First-principles data

(101̄0) surface of GaN with one NH₂ group on each outermost gallium atom and one hydrogen atom on each outermost nitrogen atom, reaction N-H* + InMe3 → N-InMe2* + CH4 (first ligand exchange), 0.99 nm² surface cell / r2SCAN+rVV10 / TS bond length of the new H-C bond: 1.55 Å / TS bond length of the new In-N bond: 2.28 Å / TS bond length of the scissile N-H bond: 1.21 Å / TS bond length of the scissile In-C bond: 2.65 Å / TS imaginary frequency (lower bound): 1047 cm^-1
α-cristobalite SiO₂(101) with a single-silanol density of 4.9 nm⁻², reaction O-H* + SiMe4 → O-SiMe3* + CH4 (first ligand exchange), 1.63 nm² surface cell / r2SCAN+rVV10 / TS bond length of the new H-C bond: 1.17 Å / TS bond length of the new Si-O bond: 2.42 Å / TS bond length of the scissile O-H bond: 1.57 Å / TS bond length of the scissile Si-C bond: 2.28 Å / TS imaginary frequency (lower bound): 245 cm^-1